Simulation summary

Crystal, Space group, System, Theory, Remark, Result
Sn2CSe6, No. 21, -, r²SCAN, -, heat of formation 0.3 eV per atom
intermetallic Mo2RhCoAl4, No. 166, at 12 GPa, GGA-PBE, -, density of states within about 0.2 eV of the Fermi energy 1.175 states/eV per atom; maximum local spin moment 0.884 μ_B
zirconium titanium oxide ZrTiO4, No. 119, "+1.6% biaxial strain in the (001) plane, other dimensions held", GGA-PBE, -, lowest Γ-point phonon frequency excluding acoustic modes (imaginary reported as negative) -231.0 cm-1; ε_∞ (isotropic average) 5.644
intermetallic LiCdGa2, No. 10, -, MACE-MPA-0 (machine-learned potential), without LO-TO splitting, highest optical phonon frequency at Γ 296 cm-1
Mn3CoNi4, Cmmm, -, MACE-MPA-0 (machine-learned potential), doubtful: it relaxed to a cell whose proportions differ from the given one's by over 8%; without LO-TO splitting, highest optical phonon frequency at Γ 270 cm-1
CaHgGeSe3, P-6, -, HSEsol, -, theoretical energy band gap 1.1 eV
zinc-blende AlP, No. 216, -, r²SCAN, -, volume 20 Å³ per atom
mercury zinc oxide HgZn2O3, No. 146, -, SevenNet-0+D3(BJ) (machine-learned potential), -, Voigt–Reuss–Hill shear modulus 24.61 GPa; E_VRH 68.66 GPa; elastic tensor component C11 134.1 GPa; elastic tensor component C12 89.38 GPa; elastic tensor component C13 88.42 GPa; elastic tensor component C33 191.0 GPa